Simulation summary

| formula | symmetry | method | result |
|---|---|---|---|
| GaS | R-3m | the study of doping limits (r2SCAN+rVV10, against HSE06's band edges) | p-type doping limit above the valence-band top -0.47 eV; n-type doping limit below the conduction-band bottom 0.00 eV; higher doping limit 0.00 eV |
| delafossite AgScO2 | R-3m | the study of doping limits (r2SCAN, against HSE06's band edges) | p-type doping limit above the valence-band top -0.58 eV; n-type doping limit below the conduction-band bottom 1.07 eV |
| ZnGe2O5 | P21/c | the study of doping limits (r2SCAN, against HSE06's band edges) | p-type doping limit above the valence-band top 1.40 eV; n-type doping limit below the conduction-band bottom -0.29 eV |
| TlLa15O24 | R-3 | the study of doping limits (r2SCAN, against HSE06's band edges) | p-type doping limit above the valence-band top 1.07 eV; n-type doping limit below the conduction-band bottom 1.55 eV; lower doping limit 1.07 eV |
| orthorhombic tellurium(VI) oxide | Pnma | the study of doping limits (r2SCAN, against HSE06's band edges) | p-type doping limit above the valence-band top 1.17 eV; n-type doping limit below the conduction-band bottom -2.04 eV |
| tetragonal Zn$_2$GeSe$_4$ | I-4 | the study of doping limits (r2SCAN+rVV10, against HSE06's band edges) | p-type doping limit above the valence-band top 0.27 eV; n-type doping limit below the conduction-band bottom 0.29 eV; lower doping limit 0.27 eV |
| rhombohedral K$_4$Bi$_3$SbO$_{12}$ | R3 | the study of doping limits (r2SCAN, against HSE06's band edges) | p-type doping limit above the valence-band top 1.83 eV |
| Nb2O5 | C2 | the study of doping limits (r2SCAN, against HSE06's band edges) | p-type doping limit above the valence-band top 1.91 eV; n-type doping limit below the conduction-band bottom -0.55 eV |
| rhombohedral CdInAsTe | R3m | the study of doping limits (r2SCAN+rVV10, against HSE06's band edges) | p-type doping limit above the valence-band top 0.19 eV; n-type doping limit below the conduction-band bottom -0.88 eV |
| rhombohedral ZnIn$_2$SnO$_6$ | R3 | the study of doping limits (r2SCAN, against HSE06's band edges) | p-type doping limit above the valence-band top 2.33 eV; n-type doping limit below the conduction-band bottom -0.77 eV |
| GeSi | R-3m | the study of doping limits (r2SCAN, against HSE06's band edges) | p-type doping limit above the valence-band top -1.74 eV; n-type doping limit below the conduction-band bottom -0.97 eV |
| tetragonal Mg$_3$HgSn$_4$As$_8$ | P-4 | the study of doping limits (r2SCAN, against HSE06's band edges) | p-type doping limit above the valence-band top 0.43 eV; n-type doping limit below the conduction-band bottom -0.57 eV |
| Zn(OH)F | Pnma | the study of doping limits (r2SCAN+rVV10, against HSE06's band edges) | p-type doping limit above the valence-band top 1.33 eV |
| Ba3PtO4 | Cmm2 | the study of doping limits (r2SCAN, against HSE06's band edges) | p-type doping limit above the valence-band top -0.65 eV; n-type doping limit below the conduction-band bottom 0.71 eV |
| monoclinic NaCuHfSe$_3$ | P2$_1$/m | the study of doping limits (r2SCAN, against HSE06's band edges) | p-type doping limit above the valence-band top -0.62 eV; n-type doping limit below the conduction-band bottom 0.22 eV |
| rhombohedral NaYTe$_2$ | R-3m | the study of doping limits (r2SCAN+rVV10, against HSE06's band edges) | p-type doping limit above the valence-band top -0.03 eV; n-type doping limit below the conduction-band bottom -0.61 eV |